According to DFT (r2SCAN), TiV2 (I4/mmm) has a mean Bader effective charge QB of Ti of 0.76 e and a mean Bader effective charge QB of V of -0.38 e.
According to DFT (r2SCAN), tetragonal HfTa4Ir5 (P4/mmm, no. 123) has a mean Bader effective charge QB of Hf of 1.59 e, a mean Bader effective charge QB of Ta of 1.33 e and a mean Bader effective charge QB of Ir of -1.38 e.
At the DFT (r2SCAN) level, La5O4(SeO3)2Br3 (C2/m) shows a mean Bader effective charge QB of La of 2.17 e, a mean Bader effective charge QB of Se of 2.09 e, a mean Bader effective charge QB of Br of -0.74 e and a mean Bader effective charge QB of O of -1.28 e.
According to DFT (r2SCAN), triclinic K4ZrO4 (P-1, no. 2) has a mean Bader effective charge QB of K of 0.82 e, a mean Bader effective charge QB of Zr of 2.39 e and a mean Bader effective charge QB of O of -1.42 e.
According to DFT (r2SCAN), orthorhombic Pt7Ge2B2 (Cmmm, no. 65) has a mean Bader effective charge QB of Pt of -0.31 e, a mean Bader effective charge QB of Ge of 0.69 e and a mean Bader effective charge QB of B of 0.40 e.
According to r2SCAN+rVV10, C12H8N2O4Pd (P21/c) has a mean Bader effective charge QB of N of -1.29 e, a mean Bader effective charge QB of H of 0.12 e, a mean Bader effective charge QB of Pd of 0.89 e, a mean Bader effective charge QB of C of 0.45 e and a mean Bader effective charge QB of O of -1.18 e.
According to DFT (r2SCAN), rhombohedral KLi6TaO6 (R-3m, no. 166) has a mean Bader effective charge QB of K of 0.80 e, a mean Bader effective charge QB of Li of 0.88 e, a mean Bader effective charge QB of Ta of 3.00 e and a mean Bader effective charge QB of O of -1.51 e.
At the DFT (r2SCAN) level, orthorhombic BiPd3O6 (Cmmm, no. 65) shows a mean Bader effective charge QB of Bi of 1.95 e, a mean Bader effective charge QB of Pd of 1.23 e and a mean Bader effective charge QB of O of -0.94 e.
At the DFT (r2SCAN) level, orthorhombic Ca3Ga4Ge4 (Immm, no. 71) shows a mean Bader effective charge QB of Ca of 1.38 e, a mean Bader effective charge QB of Ga of -0.09 e and a mean Bader effective charge QB of Ge of -0.94 e.
At the DFT (r2SCAN) level, orthorhombic Sc3HfNi2 (Pmc21, no. 26) shows a mean Bader effective charge QB of Sc of 1.33 e, a mean Bader effective charge QB of Hf of 0.95 e and a mean Bader effective charge QB of Ni of -2.47 e.
At the DFT (r2SCAN) level, tetragonal LaPdGa3 (I-4m2, no. 119) shows a mean Bader effective charge QB of La of 1.51 e, a mean Bader effective charge QB of Pd of -0.86 e and a mean Bader effective charge QB of Ga of -0.21 e.
At the DFT (r2SCAN) level, tetragonal Ba8AgAu5 (I-4, no. 82) shows a mean Bader effective charge QB of Ba of 1.14 e, a mean Bader effective charge QB of Ag of -1.35 e and a mean Bader effective charge QB of Au of -1.55 e.
At the DFT (r2SCAN) level, orthorhombic K2ZnSn (Cmcm, no. 63) shows a mean Bader effective charge QB of K of 0.73 e, a mean Bader effective charge QB of Zn of -0.27 e and a mean Bader effective charge QB of Sn of -1.19 e.
According to DFT (r2SCAN), tetragonal LiSrAgGeS4 (I-4, no. 82) has a mean Bader effective charge QB of Li of 0.89 e, a mean Bader effective charge QB of Ag of 0.40 e, a mean Bader effective charge QB of Sr of 1.59 e, a mean Bader effective charge QB of Ge of 1.45 e and a mean Bader effective charge QB of S of -1.08 e.
According to DFT (r2SCAN), tetragonal Ba3In2O4S2 (I4/mmm, no. 139) has a mean Bader effective charge QB of Ba of 1.51 e, a mean Bader effective charge QB of In of 1.69 e, a mean Bader effective charge QB of O of -1.36 e and a mean Bader effective charge QB of S of -1.25 e.
According to DFT (r2SCAN), SrLa5Au6 (Cmmm) has a mean Bader effective charge QB of Sr of 1.34 e, a mean Bader effective charge QB of La of 1.50 e and a mean Bader effective charge QB of Au of -1.48 e.
According to DFT (r2SCAN), MnPd7Ge2 (I4/mmm) has a mean Bader effective charge QB of Mn of 0.97 e, a mean Bader effective charge QB of Pd of -0.29 e and a mean Bader effective charge QB of Ge of 0.53 e.
At the r2SCAN+U level, Cu2Mn2O7 (C2/c) shows a mean Bader effective charge QB of Cu of 1.28 e, a mean Bader effective charge QB of Mn of 2.02 e and a mean Bader effective charge QB of O of -0.94 e.
According to DFT (r2SCAN), tetragonal Y2PdAl (P4/mmm, no. 123) has a mean Bader effective charge QB of Y of 1.52 e, a mean Bader effective charge QB of Pd of -1.73 e and a mean Bader effective charge QB of Al of -1.30 e.
At the DFT (r2SCAN) level, rhombohedral Ba2Mg6PdGa (R-3m, no. 166) shows a mean Bader effective charge QB of Ba of 1.06 e, a mean Bader effective charge QB of Mg of 1.02 e, a mean Bader effective charge QB of Pd of -4.48 e and a mean Bader effective charge QB of Ga of -3.76 e.
At the r2SCAN+rVV10 level, triclinic C20H18N4 (P-1, no. 2) shows a mean Bader effective charge QB of C of 0.20 e, a mean Bader effective charge QB of H of 0.06 e and a mean Bader effective charge QB of N of -1.30 e.
At the DFT (r2SCAN) level, orthorhombic KCu2VS4 (Ama2, no. 40) shows a mean Bader effective charge QB of K of 0.87 e, a mean Bader effective charge QB of Cu of 0.52 e, a mean Bader effective charge QB of V of 1.52 e and a mean Bader effective charge QB of S of -0.86 e.
According to DFT (r2SCAN), cubic Pd2CuBi (Fm-3m, no. 225) has a mean Bader effective charge QB of Pd of -0.36 e, a mean Bader effective charge QB of Cu of 0.20 e and a mean Bader effective charge QB of Bi of 0.52 e.
At the DFT (r2SCAN) level, orthorhombic Sc3RuPt2Ge3 (Amm2, no. 38) shows a mean Bader effective charge QB of Sc of 1.61 e, a mean Bader effective charge QB of Ru of -0.70 e, a mean Bader effective charge QB of Pt of -1.22 e and a mean Bader effective charge QB of Ge of -0.56 e.